compound; symmetry; system; method; remark; result
antipolar o-ZrO2 (210) film (Pbca, freestanding, 3 cation layers thick); -; indices based on a 10.1 × 5.3 × 5.1 Å unit cell, bare surfaces; PBEsol on r2SCAN+rVV10 geometries; not checked against measurements; total energy of the corresponding bulk phase relative to the bulk m-phase (P21/c) 41.0 meV per cation
isolated system of one neutral lithium atom and one neutral indium atom; -; lowest electronic state found, interaction energy divided by the bare nuclear Coulomb repulsion; scalar-relativistic r2SCAN; not checked against measurements; "V(r)/[Z₁Z₂e²/(4πε₀r)] at a separation of 0.35 Å 0.143; V(r)/[Z₁Z₂e²/(4πε₀r)] at a separation of 0.4 Å 0.115; V(r)/[Z₁Z₂e²/(4πε₀r)] at a separation of 0.45 Å 0.0944; V(r)/[Z₁Z₂e²/(4πε₀r)] at a separation of 0.5 Å 0.0787; V(r)/[Z₁Z₂e²/(4πε₀r)] at a separation of 0.6 Å 0.0568; V(r)/[Z₁Z₂e²/(4πε₀r)] at a separation of 0.7 Å 0.0415"
the gas-phase dissociation NbFCl3 → NbFCl2 + Cl; -; -; ωB97M-V//ωB97X-D3(BJ); not checked against measurements; bond dissociation energy D_0 3.99 eV
a-HfO2 with a surface OH coverage of 6.7 per nm²; -; "reaction O-[C3H9Si]* + Hf(NEtMe)4 → O-Hf(NEtMe)3* + [C3H9Si]NEtMe (Hf(NEtMe)4 = tetrakis(ethylmethylamido)hafnium) at a full inhibitor layer of (dimethylamino)trimethylsilane (bound by SiMe3(NMe2) + H* → SiC3H9* + C2H7N; 2.5 per nm²), less one molecule per cell,, A = 1.19 nm² per cell"; r2SCAN+rVV10; "not checked against measurements; one patch of a glass that a learned potential made; other bonds change too"; "apparent barrier (transition state vs. separated reactants) 0.10 eV; final-state energy with products adsorbed, relative to reactants at infinite separation -1.41 eV; ΔE_rxn (separated reactants → separated products) -0.71 eV"
amorphous InGaZnO4 of low density (4.75 g/cm³); -; O atom (neighbours Zn at 2.00 Å (which has 4 O), Zn at 2.05 Å (4 O), In at 2.11 Å (6 O), In at 2.15 Å (5 O)), defect-free, quenched sample 6; HSE06 ΔSCF on r2SCAN geometries; "not checked against measurements; a learned potential made the glass"; O 1s core-level shift (CLS) from the mean O binding energy in the pristine film -0.26 eV
amorphous Ga-Zn oxide (Ga:Zn = 5:1); -; 102 O atoms, defect-free, quenched sample 2; r2SCAN with semicore states; "such values missed their lab check; a learned potential made the glass"; "absolute oxygen-17 quadrupolar coupling C_Q averaged over all oxygen atoms 4.91 MHz; mean oxygen-17 quadrupolar coupling magnitude C_Q for the 3 atoms with 2 metal nearest neighbours 5.16 MHz; mean oxygen-17 quadrupolar coupling magnitude C_Q for the 89 atoms with 3 metal nearest neighbours 5.12 MHz; mean oxygen-17 quadrupolar coupling magnitude C_Q for the 10 atoms with 4 metal nearest neighbours 2.96 MHz"
Si(100)-2×1 fully covered by H–Si–Si–OH dimers with the same orientation along the row; -; reaction Si-H* + SiMe3(NMe2) → Si-SiMe3* + HNMe2 (SiMe3(NMe2) = (dimethylamino)trimethylsilane), A = 1.18 nm² per cell; ωB97M-V//r2SCAN+rVV10; not checked against measurements; "final-state energy with products adsorbed, relative to reactants at infinite separation -0.21 eV; ΔE_rxn (separated reactants → separated products) 0.11 eV; E_des of the gaseous product 0.32 eV"
a-In–Ga–Zn–O with cation ratio In:Ga:Zn = 2:2:1; -; In atom (bonded to 6 O at 2.06 to 2.45 Å) (the lower in coupling of 2 such), quenched structure 6, no defects; HSE06 on r2SCAN geometries; "such values missed their lab check, which had only other elements; a learned potential made the glass"; ¹¹⁵In C_Q -208 MHz
the gas-phase dissociative ionization e⁻ + FeI(CO) → Fe(CO)⁺ + I + 2 e⁻; -; -; CCSD(T)//ωB97X-D3(BJ); not checked against measurements; reaction threshold energy from thermochemistry at 0 K 10.41 eV
SiO adsorbed on the Mo(110) surface; -; -; rev-vdW-DF2; this method missed its lab check; "surface binding energy of the adsorbate, Eb (negative if bound) -3.34 eV; formation energy E_f with respect to gaseous H2O, SiH4 and H2 -2.04 eV"
Zn(C2H5)2 + Si2H6 → Zn(C2H5)(SiH3) + SiH3CH2CH3 (silylation, gas phase); -; -; PBE0-D3(BJ)//ωB97X-D3(BJ); not checked against measurements; enthalpy of activation at 298 K (singlet pathway, from separated reactants) 120.4 kJ mol⁻¹
Si2H6 on mono-Cl-terminated Ge(100)-(2×1), both dimer atoms carrying one Cl each; -; coverage 0.78 per nm², reacted: split into SiH3Cl (with Cl from the surface, unbound) and SiH3 (on Ge), 1 Si-Si bond opened; rev-vdW-DF2//r2SCAN+rVV10; "not checked against measurements; other products may be lower"; reactive adsorption energy E_ads vs. gas-phase adsorbate (more negative = stronger binding) -0.93 eV
Br* on clean Ir(111); -; surface concentration 0.98E14 cm-2; r2SCAN+rVV10; this method missed its lab check; "adsorption energy, negative when adsorption is favourable -3.15 eV; Ead referenced to 0.5 Br2 -1.99 eV"
H2O(ads) → OH(ads) + H(ads) on Al-terminated Al3Ti(110); -; -; harmonic transition-state theory on r2SCAN+rVV10//rev-vdW-DF2; the same calculation in rev-vdW-DF2 missed its lab check on barriers; "log10 of the forward rate constant in s⁻¹ at 200 °C 7.5; log10 of the forward rate constant in s⁻¹ at 300 °C 8.3; log10 of the forward rate constant in s⁻¹ at 400 °C 8.9; log10 of the reverse rate coefficient in s⁻¹ per surface site at 300 °C, for unit coverages of the reacting species 0.2; log₁₀ of the surface reaction probability per collision from the gas phase at 300 °C -2.0"
a-SiCN:H with 39 at.% H (modeled as Si36N22C28H54); -; one N2 molecule, static geometry at the minimum-energy site of one simulation cell, centre 3 Å from the closest atom of the guest-free glass, closest contact N···H = 2.77 Å; r2SCAN+rVV10; the glass is a bond-switching model; "highest harmonic frequency of the guest (host atoms fixed) 2490 cm⁻¹; 2nd highest harmonic frequency of the guest (host atoms fixed) 80 cm⁻¹; 3rd highest harmonic normal-mode frequency of the gas species with the glass network fixed 70 cm⁻¹; 4th highest harmonic frequency of the guest (host atoms fixed) 60 cm⁻¹; 5th highest harmonic frequency of the guest (host atoms fixed) 40 cm⁻¹; 6th highest harmonic frequency of the guest (host atoms fixed) 40 cm⁻¹"
NH on clean Co(0001); -; molecularly adsorbed at 1.19 per nm²; RPBE; -; min. d(N–Co), adsorbate N to surface Co 1.88 angstrom
elementary step SiFCH3* + * → CH3* + SiF* on Si-terminated TiSi2(111) in the C54 phase; -; -; harmonic transition-state theory on optB88-vdW//rev-vdW-DF2; "the same calculation in rev-vdW-DF2 missed its lab check on barriers; the surface itself rearranges"; "log10 of the forward rate constant in s⁻¹ at 200 °C -3.2; log10 of the forward rate constant in s⁻¹ at 300 °C -0.5; log10 of the forward rate constant in s⁻¹ at 400 °C 1.4; log10 of the reverse rate coefficient in s⁻¹ per surface site at 300 °C, for unit coverages of the reacting species 5.3"
beta-Si3N4; P63/m; Y on Si's site; DD-RSH-CAM; this charge state isn't settled; "Y–N nearest-neighbour bond length for charge -1 2.10 angstrom; Y off-site displacement, q = -1 0.18 angstrom"
amorphous InGaO_x (In/Ga = 1/5); -; Ga atom (bonded to 4 O at 1.82 to 1.85 Å) (the lower in coupling of 2 such), quenched structure 2, no defects; r2SCAN with semicore states; "such values missed their lab check; a learned potential made the glass"; ⁷¹Ga QCC (C_Q) -10.4 MHz
the reaction Ru(CH2CHCHCH2)(PhEt)* → Ru(CH2CHCHCH)(PhEt)* + H* on Ru(0001) precovered with 7.5 NH per nm²; -; 1.59 nm² cell, PhEt: ethylbenzene; harmonic transition-state theory on r2SCAN+rVV10//rev-vdW-DF2; "the same calculation in rev-vdW-DF2 missed its lab check on clean surfaces' barriers; may be too fast, as any rise to the separated fragments isn't counted"; "log10 of the forward rate constant in s⁻¹ at 200 °C 8.0; log10 of the forward rate constant in s⁻¹ at 300 °C 9.0; log10 of the forward rate constant in s⁻¹ at 400 °C 9.8; base-10 logarithm of the reaction probability per incident gas molecule at 300 °C, if not blocked by the layer 0.0"
amorphous GaZnO_x (Ga/Zn = 1/1); -; "O vacancy (charge +1; the missing O was bonded to 2 Ga and 1 Zn; nearest metals Ga at 1.7 Å, Ga at 2.9 Å, Zn at 3.0 Å, Ga at 3.0 Å and Ga at 3.7 Å)"; HSE06; "not checked against measurements; a learned potential made the glass"; energy of charge state q minus the mean energy of states q−1 and q+1 (q is never stable when positive) 0.81 eV
aqueous species Cu(C3H4N2)2(H2O)4²⁺; -; "octahedral, doublet, ligand bound by 2 ring N, protonated at ring N ×2; ligand, in any protonation state: pyrazole"; B3LYP-D4/C-PCM with no outer waters; -; "length of the O–H bond to the most positive H atom 0.972 angstrom; zero point energy EZP 639.4 kJ mol⁻¹; co-ordination number of the copper centre 6"
rutile (titanium dioxide); -; Y replacing Ti (Y_{Ti}); r2SCAN with HSE06 band edges; this method missed its lab check; "maximum stable charge state, q_max 1 e; lowest stable charge state q -1 e"
cyclo[CH(CH3)CH2CH2CH2CH2]* → cyclo[C(CH3)CH2CH2CH2CH2]* + H* on Rh(211); -; -; optB88-vdW//rev-vdW-DF2; the same calculation in rev-vdW-DF2 missed its lab check; "forward activation barrier from the adsorbed reactant 0.51 eV; TS energy vs. gas-phase reactant -0.43 eV"
cubic zinc telluride (ZnTe); F-43m; 1/2[1-10](111) slip, shuffle plane, 2% in-plane biaxial compression; r2SCAN; -; length of the slip vector, b 4.237 angstrom
an extra Cu atom in amorphous TeO2; -; mean over cells' lowest sites; r2SCAN+rVV10 on r2SCAN geometries; "not checked against measurements; a learned potential made the glass"; "(2+/+) level relative to the valence band maximum 1.27 eV; (+/−) level relative to the valence band maximum 1.82 eV"
HfZrO4; Pc; Pt on Hf's site, an ordered alloy, in its lowest form at each charge; HSE06; "the supercell may bias an open shell's anisotropy; not checked against measurements"; "strain derivative of the defect formation energy, dE_f/dε, for biaxial tension in the (001) plane, q = +1, EF at the VBM -50 meV/%; strain derivative of the defect formation energy under uniaxial tension along [100], charge state +1, Fermi level at the VBM -89 meV/%"
alpha-quartz silica; -; Mg replacing Si complexed with C replacing O (Mg_{Si}–C_{O}), charge -1, spin 1/2, about C1 symmetry, nucleus: Si with 3 O at 1.63 to 1.65 Å and 1 C at 1.79 Å, 1.79 Å from the atom with the most spin; DD-PBE0 on HSE06 geometries; the isotropic part lacks core polarization; "²⁹Si Fermi contact term 54.3 MHz; ²⁹Si dipolar hyperfine coupling T (A∥ = a_iso + 2T) -5.56 MHz"
Bi-doped Si3Ge (P-4m2, 1.5×10²¹ cm⁻³, 12.5% of Ge sites substituted); -; ordered alloy phase, periodic dopants in the neutral charge state, undoped r2SCAN lattice vectors, spin-orbit effects omitted; LAK on r2SCAN geometries; not checked against measurements; "relative band velocity at EF (doped/undoped, with the dopant-array band-folding correction) 1.04; fraction of spectral weight remaining in the unfolded band at the Fermi surface (FS) 87 %; Bi character of the band at the Fermi surface 11 %; band weight on replaced host atom (undoped, at FS) 4.4 %"
fluorinated wurtzite ZnO(0001) surface with an initial bridging F coverage of 5.6 nm⁻² and 2.8 O atoms per nm² each replaced by 2 F atoms; -; reaction O(surface) + 2 HF(g) → 2 F(surface) + H2O(g), surface area of 1.08 nm² per cell; HSE06//r2SCAN+rVV10; "not checked against measurements; a rebuilt layer, which a real surface needn't reach; the polar slab has an unscreened field"; "mean reaction energy between zero coverage and this coverage -1.58 eV; avg. reaction energy, initial coverage 1.9 nm⁻², final coverage as stated -1.54 eV"
cleavage of fluorine from surface-bound SiF2CH3, with SiFCH3 and F both staying adsorbed, on tetragonal WSi2(112) terminated by silicon; -; -; optB88-vdW//rev-vdW-DF2; not checked against measurements; reaction energy for separately adsorbed reactants and products -0.11 eV
Pca21-phase HfO2 with silicon on 3.12% of its cation sites and charge-uncompensated vacancies on 1.56% of its O sites; -; stress-free, one SQS (Hf31SiO63), homogeneous switching, polar layers become spacers and spacers become polar; LDA; not checked against measurements; "E_reversed − E_initial (dopants fixed in place) 27.3 meV per formula unit; Psp (half the switching charge along c) 53.0 μC cm⁻²"